{"formula": "SrMgS2O8", "sg": "R-3", "xc": "r2SCAN meta-GGA", "electron DOS mass m_de [mₑ]": 0.49, "electron effective density of states (Nc) at 300 K [cm⁻³]": 8.6e+18, "ΔE to next CB [eV]": 1.40, "m_h* [mₑ]": 6.6, "hole density-of-states effective mass [mₑ]": 11, "VB effective density of states at 300 K [cm⁻³]": 9.6e+20}
{"formula": "C12H18Au2CuN6", "sg": "P2_1", "xc": "r2SCAN+rVV10", "electron DOS mass m_de [mₑ]": 19, "electron effective density of states (Nc) at 300 K [cm⁻³]": 2e+21, "gap to the next-higher conduction band in the same spin channel [eV]": 1.29, "hole density-of-states effective mass [mₑ]": 19, "VB effective density of states at 300 K [cm⁻³]": 2e+21, "valence-band separation E_v1 − E_v2 within the VBM spin channel [eV]": 0.02}
{"formula": "C6H14Cl2N2O2Pt", "sg": "Pc", "xc": "r2SCAN+rVV10", "electron DOS mass m_de [mₑ]": 10, "electron effective density of states (Nc) at 300 K [cm⁻³]": 8.5e+20, "ΔE to next CB [eV]": 0.00, "m_h* [mₑ]": 34, "hole density-of-states effective mass [mₑ]": 13, "VB effective density of states at 300 K [cm⁻³]": 1.2e+21}
{"formula": "Fe2CuRbCl8", "sg": "C2/m", "xc": "r2SCAN+U+rVV10", "electron DOS mass m_de [mₑ]": 8.0, "electron effective density of states (Nc) at 300 K [cm⁻³]": 5.6e+20, "gap to the next-higher conduction band in the same spin channel [eV]": 0.00, "m_h* [mₑ]": 25, "hole density-of-states effective mass [mₑ]": 10, "VB effective density of states at 300 K [cm⁻³]": 8.1e+20}
{"formula": "SnScCuS3", "sg": "P2_1/m", "xc": "r2SCAN meta-GGA", "electron DOS mass m_de [mₑ]": 2.3, "electron effective density of states (Nc) at 300 K [cm⁻³]": 8.6e+19, "ΔE to next CB [eV]": 0.30, "m_h* [mₑ]": 2.8, "hole density-of-states effective mass [mₑ]": 5.8, "VB effective density of states at 300 K [cm⁻³]": 3.5e+20}
{"formula": "C17H11ClO2", "sg": "P2_1", "xc": "r2SCAN+rVV10", "electron DOS mass m_de [mₑ]": 7.6, "electron effective density of states (Nc) at 300 K [cm⁻³]": 5.2e+20, "ΔE to next CB [eV]": 0.00, "m_h* [mₑ]": 17, "hole density-of-states effective mass [mₑ]": 15, "VB effective density of states at 300 K [cm⁻³]": 1.5e+21}
{"formula": "SnCuYTe3", "sg": "Cmcm", "xc": "r2SCAN+rVV10", "electron DOS mass m_de [mₑ]": 1.1, "electron effective density of states (Nc) at 300 K [cm⁻³]": 2.9e+19, "ΔE to next CB [eV]": 0.30, "m_h* [mₑ]": 0.61, "hole density-of-states effective mass [mₑ]": 1.7, "VB effective density of states at 300 K [cm⁻³]": 5.8e+19}
{"formula": "NiAu2(NH3)2(CN)4", "sg": "C2/c", "xc": "r2SCAN+rVV10", "electron DOS mass m_de [mₑ]": 1.2, "electron effective density of states (Nc) at 300 K [cm⁻³]": 3.4e+19, "gap to the next-higher conduction band in the same spin channel [eV]": 0.44, "m_h* [mₑ]": 0.44, "hole density-of-states effective mass [mₑ]": 2.2, "VB effective density of states at 300 K [cm⁻³]": 7.9e+19}
{"formula": "C18H10F2N2O4", "sg": "P-1", "xc": "r2SCAN+rVV10", "electron DOS mass m_de [mₑ]": 7.4, "electron effective density of states (Nc) at 300 K [cm⁻³]": 5e+20, "ΔE to next CB [eV]": 0.01, "m_h* [mₑ]": 7.8, "hole density-of-states effective mass [mₑ]": 9.0, "VB effective density of states at 300 K [cm⁻³]": 6.8e+20}
{"formula": "Ag2CuPdF6", "sg": "P21/c", "xc": "r2SCAN meta-GGA", "electron DOS mass m_de [mₑ]": 8.4, "electron effective density of states (Nc) at 300 K [cm⁻³]": 6.1e+20, "gap to the next-higher conduction band in the same spin channel [eV]": 0.27, "m_h* [mₑ]": 4.0, "hole density-of-states effective mass [mₑ]": 5.4, "VB effective density of states at 300 K [cm⁻³]": 3.2e+20}
{"formula": "Ba6OSe3S2", "sg": "C2/m", "xc": "r2SCAN+rVV10", "electron DOS mass m_de [mₑ]": 0.62, "electron effective density of states (Nc) at 300 K [cm⁻³]": 1.2e+19, "ΔE to next CB [eV]": 0.51, "m_h* [mₑ]": 1.0, "hole density-of-states effective mass [mₑ]": 1.7, "VB effective density of states at 300 K [cm⁻³]": 5.4e+19}
{"formula": "SnNaRbO3", "sg": "C2/c", "xc": "r2SCAN meta-GGA", "electron DOS mass m_de [mₑ]": 0.40, "electron effective density of states (Nc) at 300 K [cm⁻³]": 6.4e+18, "ΔE to next CB [eV]": 3.06, "m_h* [mₑ]": 4.1, "hole density-of-states effective mass [mₑ]": 10, "VB effective density of states at 300 K [cm⁻³]": 7.9e+20}
{"formula": "Mo3Ca2O8", "sg": "P-1", "xc": "r2SCAN+U", "electron DOS mass m_de [mₑ]": 14, "electron effective density of states (Nc) at 300 K [cm⁻³]": 1.4e+21, "gap to the next-higher conduction band in the same spin channel [eV]": 0.20, "spin splitting between the conduction band edges [eV]": 0.05, "m_h* [mₑ]": 2.8, "hole density-of-states effective mass [mₑ]": 4.5}
{"formula": "SnK", "sg": "I4_1/acd", "xc": "r2SCAN meta-GGA", "electron DOS mass m_de [mₑ]": 1.5, "electron effective density of states (Nc) at 300 K [cm⁻³]": 4.4e+19, "ΔE to next CB [eV]": 0.00, "m_h* [mₑ]": 0.63, "hole density-of-states effective mass [mₑ]": 0.52, "VB effective density of states at 300 K [cm⁻³]": 9.5e+18}
{"formula": "CdP2", "sg": "Pna2_1", "xc": "r2SCAN meta-GGA", "electron DOS mass m_de [mₑ]": 1.5, "electron effective density of states (Nc) at 300 K [cm⁻³]": 4.6e+19, "ΔE to next CB [eV]": 0.00, "m_h* [mₑ]": 0.64, "hole density-of-states effective mass [mₑ]": 1.1, "VB effective density of states at 300 K [cm⁻³]": 2.8e+19}
{"formula": "C14H32N6", "sg": "P-1", "xc": "r2SCAN+rVV10", "electron DOS mass m_de [mₑ]": 1.7, "electron effective density of states (Nc) at 300 K [cm⁻³]": 5.8e+19, "ΔE to next CB [eV]": 0.34, "m_h* [mₑ]": 3.5, "hole density-of-states effective mass [mₑ]": 5.8, "VB effective density of states at 300 K [cm⁻³]": 3.5e+20}
{"formula": "NdRbGeS4", "sg": "P2_1/m", "xc": "r2SCAN+rVV10", "electron DOS mass m_de [mₑ]": 1.8, "electron effective density of states (Nc) at 300 K [cm⁻³]": 5.9e+19, "ΔE to next CB [eV]": 0.43, "m_h* [mₑ]": 0.90, "hole density-of-states effective mass [mₑ]": 2.1, "VB effective density of states at 300 K [cm⁻³]": 7.5e+19}
{"formula": "CaN2H6Cl2", "sg": "Imma", "xc": "r2SCAN+rVV10", "electron DOS mass m_de [mₑ]": 0.45, "electron effective density of states (Nc) at 300 K [cm⁻³]": 7.7e+18, "ΔE to next CB [eV]": 0.39, "m_h* [mₑ]": 1.7, "hole density-of-states effective mass [mₑ]": 2.0, "VB effective density of states at 300 K [cm⁻³]": 7.2e+19}
{"formula": "VBaCsS4", "sg": "Pnma", "xc": "r2SCAN+rVV10", "electron DOS mass m_de [mₑ]": 4.6, "electron effective density of states (Nc) at 300 K [cm⁻³]": 2.5e+20, "ΔE to next CB [eV]": 0.00, "m_h* [mₑ]": 1.3, "hole density-of-states effective mass [mₑ]": 2.9, "VB effective density of states at 300 K [cm⁻³]": 1.3e+20}
{"formula": "Cu2GaAlO4", "sg": "P-3m1", "xc": "r2SCAN meta-GGA", "electron DOS mass m_de [mₑ]": 0.59, "electron effective density of states (Nc) at 300 K [cm⁻³]": 1.1e+19, "ΔE to next CB [eV]": 1.60, "m_h* [mₑ]": 3.2, "hole density-of-states effective mass [mₑ]": 23, "VB effective density of states at 300 K [cm⁻³]": 2.8e+21}
{"formula": "Nb3TiLaBa4O15", "sg": "P3m1", "xc": "r2SCAN meta-GGA", "electron DOS mass m_de [mₑ]": 3.1, "electron effective density of states (Nc) at 300 K [cm⁻³]": 1.4e+20, "ΔE to next CB [eV]": 0.00, "m_h* [mₑ]": 4.9, "hole density-of-states effective mass [mₑ]": 7.7, "VB effective density of states at 300 K [cm⁻³]": 5.3e+20}
{"formula": "SmPr2Cs3Te6", "sg": "C2/m", "xc": "r2SCAN+rVV10", "electron DOS mass m_de [mₑ]": 1.2, "electron effective density of states (Nc) at 300 K [cm⁻³]": 3.4e+19, "ΔE to next CB [eV]": 0.29, "m_h* [mₑ]": 0.58, "hole density-of-states effective mass [mₑ]": 1.1, "VB effective density of states at 300 K [cm⁻³]": 2.9e+19}
{"formula": "Tl3Y3NpSe8", "sg": "R-3m", "xc": "r2SCAN+rVV10", "electron DOS mass m_de [mₑ]": 6.9, "electron effective density of states (Nc) at 300 K [cm⁻³]": 4.6e+20, "gap to the next-higher conduction band in the same spin channel [eV]": 0.01, "m_h* [mₑ]": 0.37, "hole density-of-states effective mass [mₑ]": 0.40, "VB effective density of states at 300 K [cm⁻³]": 6.4e+18}
{"formula": "In2MgS4", "sg": "I-42m", "xc": "r2SCAN+rVV10", "electron DOS mass m_de [mₑ]": 0.23, "electron effective density of states (Nc) at 300 K [cm⁻³]": 2.8e+18, "ΔE to next CB [eV]": 1.45, "m_h* [mₑ]": 1.1, "hole density-of-states effective mass [mₑ]": 3.4, "VB effective density of states at 300 K [cm⁻³]": 1.6e+20}